Computed values

compound & theory & remark & result \\
\hline
Fm$\bar{3}$m TiN(100) on a P6$_{3}$/mmc BN(0001) substrate & r2SCAN+rVV10 & this method failed a lab check: work of separation & work of separation W$_{sep}$ 0.470 J/m² \\
R$\bar{3}$m BaNiF$_{6}$(10$\bar{1}$0)/P2$_{1}$/c LaVO$_{4}$(001) heterojunction & r2SCAN+rVV10 with HSE06 band edges & - & VBO (film relative to the substrate) -2.28 eV; CBO (film relative to the substrate) -3.42 eV \\